DFT results

## low-density amorphous InGaZnO4 (5.53 g/cm³), Zn atom (neighbours O at 1.87, 1.91 and 1.92 Å; H at 1.76 Å; nearest metal Zn at 2.81 Å; 1.76 Å from the defect) at interstitial H (charge 0; as H on metal; nearest metals Zn at 1.7 Å, Zn at 1.8 Å, Ga at 2.6 Å, Ga at 3.3 Å and Zn at 3.3 Å)
LAK on r2SCAN geometries results
remark: a learned potential made the glass; the isotropic part lacks core polarization; this form is never the stable one in HSE06
isotropic ⁶⁷Zn hyperfine coupling: -37.8 MHz
principal ⁶⁷Zn hyperfine value (smallest in size): -22.6 MHz
principal ⁶⁷Zn hyperfine value (middle in size): -38.7 MHz
principal ⁶⁷Zn hyperfine value (largest in size): -52.0 MHz

## amorphous In-Ga-Zn-O (In:Ga:Zn = 1:2:1), Zn atom (neighbours O at 1.91, 1.97, 2.05 and 2.12 Å; nearest metal In at 3.04 Å; 2.04 Å from the defect) at an O vacancy (charge +1; the missing O was bonded to 2 Ga and 1 Zn; nearest metals Ga at 1.7 Å, Zn at 2.0 Å, Ga at 2.6 Å, Zn at 3.4 Å and Ga at 3.5 Å)
LAK on r2SCAN geometries results
remark: not checked against measurements; a learned potential made the glass; the isotropic part lacks core polarization; this form is never the stable one in HSE06
isotropic ⁶⁷Zn hyperfine coupling: 0.3 MHz
principal ⁶⁷Zn hyperfine value (smallest in size): 0.0 MHz
principal ⁶⁷Zn hyperfine value (middle in size): -4.2 MHz
principal ⁶⁷Zn hyperfine value (largest in size): 5.0 MHz

## a-Ga-Zn-O (cation ratio Ga:Zn = 1:5), Zn atom (neighbours O at 1.90, 1.97 and 1.99 Å; nearest metal Zn at 2.90 Å; 1.99 Å from the defect) with the most spin in its sphere at an O vacancy (charge +1; the missing O was bonded to 4 Zn; nearest metals Zn at 2.0 Å, Zn at 2.0 Å, Zn at 2.1 Å, Zn at 2.2 Å and Zn at 2.8 Å)
DFT (r2SCAN) results
remark: not checked against measurements; a learned potential made the glass; it may ionize in a larger cell; the isotropic part lacks core polarization; this form is never the stable one in HSE06
isotropic ⁶⁷Zn hyperfine coupling: 140 MHz
principal ⁶⁷Zn hyperfine value (smallest in size): 135 MHz
principal ⁶⁷Zn hyperfine value (middle in size): 136 MHz
principal ⁶⁷Zn hyperfine value (largest in size): 150 MHz

## amorphous In-Ga-Zn-O (In:Ga:Zn = 1:4:1), Zn atom (neighbours O at 1.82, 1.97 and 1.99 Å; nearest metal Zn at 2.78 Å; 2.02 Å from the defect) at an O vacancy (charge +1; the missing O was bonded to 1 Ga and 2 Zn; nearest metals Ga at 1.8 Å, Zn at 2.0 Å, Zn at 2.3 Å, Ga at 3.2 Å and Ga at 3.5 Å)
LAK on r2SCAN geometries results
remark: not checked against measurements; a learned potential made the glass; the isotropic part lacks core polarization; this form is never the stable one in HSE06
isotropic ⁶⁷Zn hyperfine coupling: 45.0 MHz
principal ⁶⁷Zn hyperfine value (smallest in size): 38.7 MHz
principal ⁶⁷Zn hyperfine value (middle in size): 44.0 MHz
principal ⁶⁷Zn hyperfine value (largest in size): 52.4 MHz

## amorphous In-Ga-Zn-O (In:Ga:Zn = 5:1:6), Zn atom (neighbours O at 1.90, 1.92 and 1.92 Å; nearest metal In at 2.73 Å; 1.96 Å from the defect) at an O vacancy (charge +1; the missing O was bonded to 2 In and 2 Zn; nearest metals Zn at 2.0 Å, In at 2.0 Å, In at 2.1 Å, Zn at 2.2 Å and Zn at 3.1 Å)
LAK on r2SCAN geometries results
remark: not checked against measurements; a learned potential made the glass; it may ionize in a larger cell; the isotropic part lacks core polarization; this form is never the stable one in HSE06
isotropic ⁶⁷Zn hyperfine coupling: 163 MHz
principal ⁶⁷Zn hyperfine value (smallest in size): 152 MHz
principal ⁶⁷Zn hyperfine value (middle in size): 153 MHz
principal ⁶⁷Zn hyperfine value (largest in size): 184 MHz

## amorphous In-Ga-Zn-O (In:Ga:Zn = 1:3:2), Zn atom (neighbours O at 1.90, 1.91, 2.05 and 2.11 Å; nearest metal Ga at 2.69 Å; 1.44 Å from the defect) at an O vacancy (charge +1; the missing O was bonded to 2 Ga and 2 Zn; nearest metals Zn at 1.4 Å, Ga at 1.8 Å, Zn at 2.3 Å, Ga at 2.3 Å and Ga at 3.4 Å)
DFT (r2SCAN) results
remark: not checked against measurements; a learned potential made the glass; the isotropic part lacks core polarization; this form is never the stable one in HSE06
isotropic ⁶⁷Zn hyperfine coupling: 51.6 MHz
principal ⁶⁷Zn hyperfine value (smallest in size): 41.4 MHz
principal ⁶⁷Zn hyperfine value (middle in size): 46.0 MHz
principal ⁶⁷Zn hyperfine value (largest in size): 67.5 MHz

## amorphous Ga-Zn oxide (Ga:Zn = 1:1), Zn atom (neighbours O at 1.94, 1.97, 2.01 and 2.07 Å; nearest metal Ga at 2.94 Å; 2.45 Å from the defect) at interstitial H (charge 0; as H on metal; nearest metals Zn at 1.7 Å, Zn at 2.4 Å, Ga at 2.6 Å, Zn at 2.9 Å and Ga at 3.0 Å)
HSE06 on r2SCAN geometries results
remark: a learned potential made the glass; the isotropic part lacks core polarization; this form is never the stable one in HSE06
isotropic ⁶⁷Zn hyperfine coupling: -8.5 MHz
principal ⁶⁷Zn hyperfine value (smallest in size): -6.7 MHz
principal ⁶⁷Zn hyperfine value (middle in size): -8.5 MHz
principal ⁶⁷Zn hyperfine value (largest in size): -10.2 MHz

## amorphous In-Ga-Zn-O (In:Ga:Zn = 1:3:6), Zn atom (neighbours O at 1.93, 1.95, 1.99 and 2.03 Å; nearest metal Zn at 2.75 Å; 4.84 Å from the defect) at an O vacancy (charge +1; the missing O was bonded to 4 Zn; nearest metals Zn at 1.9 Å, Zn at 2.0 Å, Zn at 2.8 Å, Zn at 2.9 Å and Zn at 3.2 Å)
HSE06 on r2SCAN geometries results
remark: not checked against measurements; a learned potential made the glass; the isotropic part lacks core polarization; this form is never the stable one in HSE06
isotropic ⁶⁷Zn hyperfine coupling: 9.4 MHz
principal ⁶⁷Zn hyperfine value (smallest in size): 8.9 MHz
principal ⁶⁷Zn hyperfine value (middle in size): 9.0 MHz
principal ⁶⁷Zn hyperfine value (largest in size): 10.2 MHz

## a-In-Zn-O (cation ratio In:Zn = 1:2), Zn atom (neighbours O at 1.91, 1.94 and 1.94 Å; nearest metal In at 2.99 Å; 2.21 Å from the defect) at an O vacancy (charge +1; the missing O was bonded to 2 In and 2 Zn; nearest metals In at 1.7 Å, Zn at 2.2 Å, Zn at 2.5 Å, In at 2.6 Å and Zn at 2.9 Å)
DFT (r2SCAN) results
remark: not checked against measurements; a learned potential made the glass; it may ionize in a larger cell; the isotropic part lacks core polarization; this form is never the stable one in HSE06
isotropic ⁶⁷Zn hyperfine coupling: 52.7 MHz
principal ⁶⁷Zn hyperfine value (smallest in size): 44.3 MHz
principal ⁶⁷Zn hyperfine value (middle in size): 48.2 MHz
principal ⁶⁷Zn hyperfine value (largest in size): 65.5 MHz

## amorphous In-Ga-Zn-O (In:Ga:Zn = 1:1:2), Zn atom (neighbours O at 2.03, 2.06, 2.08, 2.14 and 2.48 Å; nearest metal Zn at 2.93 Å; 2.38 Å from the defect) at interstitial H (charge 0; as H on metal; nearest metals Zn at 1.8 Å, Zn at 2.4 Å, Zn at 2.4 Å, Zn at 2.7 Å and Zn at 3.1 Å)
DFT (r2SCAN) results
remark: a learned potential made the glass; the isotropic part lacks core polarization; this form is never the stable one in HSE06
isotropic ⁶⁷Zn hyperfine coupling: -11.0 MHz
principal ⁶⁷Zn hyperfine value (smallest in size): -9.4 MHz
principal ⁶⁷Zn hyperfine value (middle in size): -11.5 MHz
principal ⁶⁷Zn hyperfine value (largest in size): -12.0 MHz

## amorphous In-Zn oxide (In:Zn = 5:1), Zn atom (neighbours O at 1.97, 2.02, 2.07 and 2.08 Å; H at 1.70 Å; nearest metal Zn at 2.76 Å; 1.7 Å from the defect) at an O vacancy holding two H (charge +1; as two H on metals; the missing O was bonded to 3 In; nearest metals In at 2.1 Å, In at 2.1 Å, In at 2.2 Å, Zn at 3.3 Å and Zn at 3.4 Å)
DFT (r2SCAN) results
remark: a learned potential made the glass; the structure isn't a minimum in HSE06; the isotropic part lacks core polarization; this form is never the stable one in HSE06
isotropic ⁶⁷Zn hyperfine coupling: -57.1 MHz
principal ⁶⁷Zn hyperfine value (smallest in size): -46.1 MHz
principal ⁶⁷Zn hyperfine value (middle in size): -49.7 MHz
principal ⁶⁷Zn hyperfine value (largest in size): -75.5 MHz

## amorphous In-Ga-Zn-O (In:Ga:Zn = 2:1:2), Zn atom (neighbours O at 1.93, 1.94 and 2.12 Å; nearest metal In at 2.98 Å; 1.89 Å from the defect) at an O vacancy (charge +1; the missing O was bonded to 2 In, 1 Ga and 1 Zn; nearest metals Ga at 1.8 Å, Zn at 1.9 Å, In at 2.7 Å, In at 2.8 Å and Zn at 3.3 Å)
DFT (r2SCAN) results
remark: not checked against measurements; a learned potential made the glass; the isotropic part lacks core polarization; this form is never the stable one in HSE06
isotropic ⁶⁷Zn hyperfine coupling: 223 MHz
principal ⁶⁷Zn hyperfine value (smallest in size): 214 MHz
principal ⁶⁷Zn hyperfine value (middle in size): 215 MHz
principal ⁶⁷Zn hyperfine value (largest in size): 238 MHz

## a-In-Zn-O (cation ratio In:Zn = 2:1), Zn atom (neighbours O at 1.94, 2.01, 2.02 and 2.07 Å; H at 1.72 Å; nearest metal Zn at 2.99 Å; 1.72 Å from the defect) at interstitial H (charge 0; as H on metal; nearest metals Zn at 1.7 Å, Zn at 2.4 Å, In at 2.8 Å, In at 3.1 Å and Zn at 3.2 Å)
LAK on r2SCAN geometries results
remark: a learned potential made the glass; the structure isn't a minimum in HSE06; the isotropic part lacks core polarization; this form is never the stable one in HSE06
isotropic ⁶⁷Zn hyperfine coupling: -31.4 MHz
principal ⁶⁷Zn hyperfine value (smallest in size): -11.5 MHz
principal ⁶⁷Zn hyperfine value (middle in size): -34.8 MHz
principal ⁶⁷Zn hyperfine value (largest in size): -47.9 MHz

## a-Ga-Zn-O (cation ratio Ga:Zn = 1:2), Zn atom (neighbours O at 1.93, 1.97 and 2.02 Å; H at 2.25 Å; nearest metal Zn at 2.89 Å; 2.18 Å from the defect) at an O vacancy holding one H (charge 0; as H on metal; the missing O was bonded to 1 Ga and 3 Zn; nearest metals Ga at 1.8 Å, Zn at 2.1 Å, Zn at 2.2 Å, Zn at 3.0 Å and Ga at 3.3 Å)
DFT (r2SCAN) results
remark: not checked against measurements; a learned potential made the glass; the isotropic part lacks core polarization; this form is never the stable one in HSE06
isotropic ⁶⁷Zn hyperfine coupling: 82.9 MHz
principal ⁶⁷Zn hyperfine value (smallest in size): 77.0 MHz
principal ⁶⁷Zn hyperfine value (middle in size): 82.4 MHz
principal ⁶⁷Zn hyperfine value (largest in size): 89.2 MHz

## amorphous In-Ga-Zn oxide (In:Ga:Zn = 3:1:1), Zn atom (neighbours O at 2.03, 2.03, 2.04 and 2.09 Å; nearest metal Zn at 3.14 Å; 4.59 Å from the defect) at an O vacancy (charge +1; the missing O was bonded to 2 In and 1 Ga; nearest metals Ga at 1.8 Å, In at 2.0 Å, In at 2.9 Å, In at 3.3 Å and Zn at 3.3 Å)
HSE06 on r2SCAN geometries results
remark: not checked against measurements; a learned potential made the glass; the isotropic part lacks core polarization; this form is never the stable one in HSE06
isotropic ⁶⁷Zn hyperfine coupling: 38.7 MHz
principal ⁶⁷Zn hyperfine value (smallest in size): 37.3 MHz
principal ⁶⁷Zn hyperfine value (middle in size): 37.5 MHz
principal ⁶⁷Zn hyperfine value (largest in size): 41.3 MHz

## amorphous In-Ga-Zn-O (In:Ga:Zn = 2:1:3), Zn atom (neighbours O at 1.87, 1.88 and 1.96 Å; nearest metal Ga at 2.96 Å; 2.08 Å from the defect) at an O vacancy (charge +1; the missing O was bonded to 2 In and 2 Zn; nearest metals In at 1.9 Å, Zn at 2.1 Å, In at 2.4 Å, Zn at 2.5 Å and Zn at 3.5 Å)
LAK on r2SCAN geometries results
remark: not checked against measurements; a learned potential made the glass; the isotropic part lacks core polarization; this form is never the stable one in HSE06
isotropic ⁶⁷Zn hyperfine coupling: 18.6 MHz
principal ⁶⁷Zn hyperfine value (smallest in size): 10.4 MHz
principal ⁶⁷Zn hyperfine value (middle in size): 16.4 MHz
principal ⁶⁷Zn hyperfine value (largest in size): 29.1 MHz